Calculated properties

YCuBi₂(100) surface (P4/nmm, tetragonal), film thickness 4.5 Å
functional: N12
remark: doubtful
density of states within about 0.2 eV of the Fermi level: 0.219 states/eV per atom

YInBi2 (P4/mmm)
functional: HSE06
density of states within about 0.2 eV of the Fermi level: 0.402 states/eV per atom
mean Fermi velocity: 8.536 10⁵ m/s

palladium phosphide sulfide(001) surface (P2₁3, cubic), film thickness 14.5 Å
functional: r2SCAN
density of states within about 0.2 eV of the Fermi level: 0.330 states/eV per atom

Nb₃V (Fm3̄m, cubic)
functional: LDA
density of states within about 0.2 eV of the Fermi level: 1.683 states/eV per atom
mean Fermi velocity: 4.335 10⁵ m/s

LaNi₃Zn₂(110) surface (Cmcm, orthorhombic), film thickness 18.4 Å
functional: vdW-DF3-opt2
density of states within about 0.2 eV of the Fermi level: 0.629 states/eV per atom

Ir2PtNiAl4 (P4mm), (110) surface, 6.2 Å film
functional: r2SCAN+rVV10
density of states within about 0.2 eV of the Fermi level: 0.489 states/eV per atom

VRuIrGa (F4̄3m, cubic)
functional: vdW-DF-cx
density of states within about 0.2 eV of the Fermi level: 1.032 states/eV per atom
mean Fermi velocity: 1.561 10⁵ m/s
spin polarisation near the Fermi level: 78.44 %
largest spin moment on one atom: 0.896 μB

Ni3Fe (P4/nmm), (100) surface, 3.7 Å film
functional: r2SCAN
density of states within about 0.2 eV of the Fermi level: 0.830 states/eV per atom
spin polarisation near the Fermi level: -65.02 %
largest spin moment on one atom: 3.072 μB

Nb₂Pd (I4/mcm, tetragonal)
functional: BEEF-vdW
density of states within about 0.2 eV of the Fermi level: 1.130 states/eV per atom

La₅NS₄ (I4/mmm, tetragonal)
functional: HISS
density of states within about 0.2 eV of the Fermi level: 0.347 states/eV per atom

Cu₅Al₂Si (I4/mmm, tetragonal)
functional: r2SCAN
density of states within about 0.2 eV of the Fermi level: 0.270 states/eV per atom

Zr₂PtSi₂Ge(100) surface (Pmn2₁, orthorhombic), film thickness 8.1 Å
functional: HSE06
density of states within about 0.2 eV of the Fermi level: 0.328 states/eV per atom

Nb2CN (P63/mmc), (11-20) surface, 6.2 Å film
functional: r2SCAN
density of states within about 0.2 eV of the Fermi level: 0.375 states/eV per atom

K2NaZnF6 (Fm-3m), (110) surface, 5.9 Å film
functional: BEEF-vdW
density of states within about 0.2 eV of the Fermi level: 0.730 states/eV per atom

iridium, thin film exposing the (0001) face, around 13 angstroms thick, outermost iridium swapped out for platinum
functional: HSE06
density of states within about 0.2 eV of the Fermi level: 0.937 states/eV per atom

BaZnAl3, (100) film, about 13 Å thick, with Cd for the outermost Zn
functional: r2SCAN
remark: doubtful
density of states within about 0.2 eV of the Fermi level: 0.401 states/eV per atom